DFT results

r2SCAN+rVV10 run on initially clean Mo(100) after adsorption of 15.2 N atoms per nm², periodic surface cell, 0.79 nm² in area (remark: a rebuilt layer, which a real surface needn't reach; r2SCAN+rVV10's magnetism here may be an artefact) finished: initial-state mean Bader charge of the surface molybdenum atoms that go on to bond 4 added N = -0.06 e, average Bader charge on surface Mo atoms with 4 added N, after surface modification = 1.28 e, mean Mo–Mo back-bond length before modification, for back bonds that stay intact, surface Mo bonded to 4 of the added N = 2.708 angstrom, average backbond length to Mo after the modification for surface Mo bound to 4 of the added N (intact backbonds only) = 2.896 angstrom